Crystal; Space group; Functional; Result
tetragonal V-W-Mo compound V₅WMo₄; P4/mmm; DFT-r2SCAN; "V 3d PDOS per atom integrated over occupied states 3.9; occupied V 3d band centre relative to EF -1.60 eV; W 5d PDOS per atom integrated over occupied states 5.0; occupied W 5d band centre relative to EF -2.23 eV; Mo 4d PDOS per atom integrated over occupied states 5.4; occupied Mo 4d band centre relative to EF -2.13 eV"
trigonal Mg-Pd-In compound Mg₂Pd₄In₃; P3̄m1; DFT-r2SCAN; "Pd 4d PDOS per atom integrated over occupied states 9.5; occupied Pd 4d band centre relative to EF -3.18 eV; In 5s PDOS per atom integrated over occupied states 1.2; occupied In 5s band centre relative to EF -6.28 eV; In 5p PDOS per atom integrated over occupied states 2.4; occupied In 5p band centre relative to EF -3.42 eV"
Rb2AsO3F; Pnma; DFT-r2SCAN; "Rb 4p PDOS per atom integrated over occupied states 6.0; barycentre of the filled part of the Rb 4p band referenced to the valence band edge Ev -8.50 eV; As 4s PDOS per atom integrated over occupied states 0.5; barycentre of the filled part of the As 4s band referenced to the valence band edge Ev -7.52 eV; As 4p PDOS per atom integrated over occupied states 1.2; barycentre of the filled part of the As 4p band referenced to the valence band edge Ev -3.80 eV"
monoclinic CsPd₂Cl₈ (cesium palladium chloride); P2/m; r²SCAN+rVV10; "Cs 5p PDOS per atom integrated over occupied states 6.0; occupied Cs 5p band centre relative to EF -6.30 eV; Pd 4d PDOS per atom integrated over occupied states 8.4; occupied Pd 4d band centre relative to EF -3.39 eV; Cl 3p PDOS per atom integrated over occupied states 5.3; occupied Cl 3p band centre relative to EF -2.08 eV"
antiperovskite AlLu₃C; -; DFT-r2SCAN; "Lu 5d PDOS per atom integrated over occupied states 2.0; occupied Lu 5d band centre relative to EF -2.11 eV; Lu 4f PDOS per atom integrated over occupied states 14; occupied Lu 4f band centre relative to EF -4.43 eV; Al 3p PDOS per atom integrated over occupied states 2.6; occupied Al 3p band centre relative to EF -1.30 eV"
monoclinic C₆H₂₀I₄N₂O₂Pb; P2₁/c; r²SCAN+rVV10; "Pb 6p PDOS per atom integrated over occupied states 1.6; barycentre of the filled part of the Pb 6p band referenced to the valence band edge Ev -3.26 eV; C 2p PDOS per atom integrated over occupied states 2.9; barycentre of the filled part of the C 2p band referenced to the valence band edge Ev -5.58 eV; O 2p PDOS per atom integrated over occupied states 4.7; barycentre of the filled part of the O 2p band referenced to the valence band edge Ev -4.47 eV"
monoclinic PtSe₄ (platinum selenide); P2₁/c; r²SCAN+rVV10; "Pt 5d PDOS per atom integrated over occupied states 8.4; occupied Pt 5d band centre relative to EF -4.59 eV; Se 4p PDOS per atom integrated over occupied states 4.2; occupied Se 4p band centre relative to EF -3.84 eV"
orthorhombic Ba₂Ac₂Mn₄O₁₁ (barium actinium manganese oxide); Cmmm; r²SCAN+U; "Ba 5p PDOS per atom integrated over occupied states 5.9; barycentre of the filled part of the Ba 5p band referenced to the valence band edge Ev -11.62 eV; Mn 3d PDOS per atom integrated over occupied states 4.9; barycentre of the filled part of the Mn 3d band referenced to the valence band edge Ev -3.93 eV; Ac 6d PDOS per atom integrated over occupied states 1.1; barycentre of the filled part of the Ac 6d band referenced to the valence band edge Ev -3.61 eV"
orthorhombic Y-Au-Al compound YAu₇Al₅; Imm2; DFT-r2SCAN; "Y 4d PDOS per atom integrated over occupied states 2.2; occupied Y 4d band centre relative to EF -3.19 eV; Au 5d PDOS per atom integrated over occupied states 9.6; occupied Au 5d band centre relative to EF -5.38 eV; Al 3p PDOS per atom integrated over occupied states 2.5; occupied Al 3p band centre relative to EF -4.53 eV"
monoclinic KZnBH₄Cl₂; P2₁/m; DFT-r2SCAN; "H 1s PDOS per atom integrated over occupied states 1.0; barycentre of the filled part of the H 1s band referenced to the valence band edge Ev -2.83 eV; Cl 3p PDOS per atom integrated over occupied states 5.7; barycentre of the filled part of the Cl 3p band referenced to the valence band edge Ev -1.07 eV"
hexagonal Rh₆HfSiP₃; P6̄; DFT-r2SCAN; "P 3p PDOS per atom integrated over occupied states 3.4; occupied P 3p band centre relative to EF -5.46 eV"
monoclinic Sc₄Ni₃C₅ (scandium nickel carbide); C2/m; DFT-r2SCAN; "Sc 3d PDOS per atom integrated over occupied states 1.8; occupied Sc 3d band centre relative to EF -2.62 eV; Ni 3d PDOS per atom integrated over occupied states 8.7; occupied Ni 3d band centre relative to EF -2.40 eV; C 2p PDOS per atom integrated over occupied states 3.4; occupied C 2p band centre relative to EF -5.01 eV"
cubic Ba₂LaFeO₆ (barium lanthanum iron oxide); Fm3̄m; r²SCAN+U; "Fe 3d PDOS per atom integrated over occupied states 5.6; barycentre of the filled part of the Fe 3d band referenced to the valence band edge Ev -5.27 eV; O 2p PDOS per atom integrated over occupied states 5.0; barycentre of the filled part of the O 2p band referenced to the valence band edge Ev -1.71 eV"
trigonal In₂Zr₄CN; P3̄m1; DFT-r2SCAN; "Zr 4d PDOS per atom integrated over occupied states 2.8; occupied Zr 4d band centre relative to EF -2.66 eV; In 5s PDOS per atom integrated over occupied states 1.2; occupied In 5s band centre relative to EF -5.50 eV; In 5p PDOS per atom integrated over occupied states 2.2; occupied In 5p band centre relative to EF -2.51 eV"
orthorhombic Eu₃Mg₅Si₅ (europium magnesium silicide); Pnma; DFT-r2SCAN; "Eu 5d PDOS per atom integrated over occupied states 1.9; occupied Eu 5d band centre relative to EF -3.15 eV; Eu 4f PDOS per atom integrated over occupied states 6.9; occupied Eu 4f band centre relative to EF -0.46 eV; Si 3p PDOS per atom integrated over occupied states 3.6; occupied Si 3p band centre relative to EF -2.76 eV"
Rb2IrH7; C2/c; DFT-r2SCAN; "Rb 4p PDOS per atom integrated over occupied states 6.0; barycentre of the filled part of the Rb 4p band referenced to the valence band edge Ev -9.89 eV; Ir 5d PDOS per atom integrated over occupied states 7.9; barycentre of the filled part of the Ir 5d band referenced to the valence band edge Ev -1.72 eV; H 1s PDOS per atom integrated over occupied states 1.2; barycentre of the filled part of the H 1s band referenced to the valence band edge Ev -2.12 eV"
hexagonal La-Ag-In compound La₆AgIn₂; P6̄2m; DFT-r2SCAN; "In 5s PDOS per atom integrated over occupied states 1.2; occupied In 5s band centre relative to EF -5.16 eV; In 5p PDOS per atom integrated over occupied states 2.1; occupied In 5p band centre relative to EF -1.21 eV"
monoclinic MoO₂(HPO₄)·H₂O; P2₁/m; r²SCAN+rVV10; "Mo 4d PDOS per atom integrated over occupied states 3.4; barycentre of the filled part of the Mo 4d band referenced to the valence band edge Ev -3.77 eV; H 1s PDOS per atom integrated over occupied states 0.3; barycentre of the filled part of the H 1s band referenced to the valence band edge Ev -6.81 eV; P 3p PDOS per atom integrated over occupied states 1.1; barycentre of the filled part of the P 3p band referenced to the valence band edge Ev -5.31 eV"
orthorhombic Ca-Rh-Ga compound CaRh₂Ga₃; Cmcm; DFT-r2SCAN; "Rh 4d PDOS per atom integrated over occupied states 8.4; occupied Rh 4d band centre relative to EF -2.72 eV; Ga 4s PDOS per atom integrated over occupied states 1.1; occupied Ga 4s band centre relative to EF -6.96 eV; Ga 4p PDOS per atom integrated over occupied states 2.2; occupied Ga 4p band centre relative to EF -3.35 eV"
V2W2Cr; C2/m; DFT-r2SCAN; "V 3d PDOS per atom integrated over occupied states 3.9; occupied V 3d band centre relative to EF -1.65 eV; W 5d PDOS per atom integrated over occupied states 5.0; occupied W 5d band centre relative to EF -2.51 eV; Cr 3d PDOS per atom integrated over occupied states 5.2; occupied Cr 3d band centre relative to EF -1.72 eV"
orthorhombic Y-Ru-Al compound YRu₂Al₁₀; Cmcm; DFT-r2SCAN; "Y 4d PDOS per atom integrated over occupied states 2.2; occupied Y 4d band centre relative to EF -2.52 eV; Ru 4d PDOS per atom integrated over occupied states 7.7; occupied Ru 4d band centre relative to EF -2.74 eV; Al 3p PDOS per atom integrated over occupied states 2.1; occupied Al 3p band centre relative to EF -3.97 eV"
orthorhombic TmFe₄Ge₂ (thulium iron germanide); Pnnm; DFT-r2SCAN; "Tm 5d PDOS per atom integrated over occupied states 2.4; occupied Tm 5d band centre relative to EF -2.68 eV; Fe 3d PDOS per atom integrated over occupied states 6.8; occupied Fe 3d band centre relative to EF -2.46 eV; Ge 4s PDOS per atom integrated over occupied states 1.4; occupied Ge 4s band centre relative to EF -9.49 eV"
monoclinic Fe₂TcCl₈ (iron technetium chloride); C2/m; r²SCAN+U+rVV10; "Fe 3d PDOS per atom integrated over occupied states 6.2; barycentre of the filled part of the Fe 3d band referenced to the valence band edge Ev -3.75 eV; Tc 4d PDOS per atom integrated over occupied states 5.2; barycentre of the filled part of the Tc 4d band referenced to the valence band edge Ev -3.51 eV; Cl 3p PDOS per atom integrated over occupied states 5.4; barycentre of the filled part of the Cl 3p band referenced to the valence band edge Ev -2.82 eV"
tetragonal Rh-Cu-Ga compound Rh₄CuGa₅; P4/mmm; DFT-r2SCAN; "Ga 4p PDOS per atom integrated over occupied states 2.1; occupied Ga 4p band centre relative to EF -4.84 eV"